First-principles data

When the (103) surface of BaPdSi3 (I4mm) is calculated with DFT-PBE, the surface energy is 0.79 J/m².